C4H5NO4S in P-1, +2% biaxial strain in the (100) plane by HSE06+D3(BJ) → calculated smallest direct gap 4.911 eV
AuTaF6 in No. 148 by PBE0 → calculated smallest direct gap 4.658 eV
Cd3Zn5S6Te2 in No. 156, +1.6% biaxial strain parallel to (0001), zero out-of-plane strain by HSE06 → calculated smallest direct gap 1.157 eV, energy relative to the unstrained cell 5.112 meV/atom, mean in-plane stress, positive in tension 2.042 GPa
Cd2Zn3S4Te in No. 160 by M08-SO → calculated smallest direct gap 2.085 eV, median energy of the optical transitions 8.066 eV
RbSbF4 in C2, on the lattice of CsSbF4 by HSE06 → calculated smallest direct gap 5.799 eV
C6H2Cl2O4 in No. 14, (001) plane strained biaxially by +2% by DD-r2SCANH → calculated smallest direct gap 3.469 eV
AgRbLi2Te2 in No. 99 by ωB97X → calculated smallest direct gap 5.394 eV
Na3Ba3As2Bi in P-62m by HSE06 → calculated smallest direct gap 1.276 eV, hole mass (harmonic mean over directions) 0.305 m_e
CsGeBiBr6 in No. 149 by HISS → calculated smallest direct gap 3.914 eV, shear modulus (Hill average) 3.74 GPa, Young's modulus (Hill average) 10.11 GPa, elastic constant C11 20.33 GPa, elastic constant C12 12.74 GPa, elastic constant C13 8.17 GPa
SnTeS4 in No. 10, sheared by +1.5% between the [100] and [010] axes by HSE06+D3 → calculated smallest direct gap 1.690 eV, energy relative to the unstrained cell 0.094 meV/atom, shear stress 0.078 GPa
LaGeNbO6 in No. 163 by PBEsol → calculated smallest direct gap 3.121 eV
B2PSb in I-42d by WC → calculated smallest direct gap 0.942 eV